DFT results

r2SCAN+rVV10 run on monoclinic potassium metasilicate [P2₁/c] finished: energy of formation = -2.57 eV per atom [expt.: K2SiO3 (phase not stated): formation enthalpy = -365.9 kcal/mol (298 K)]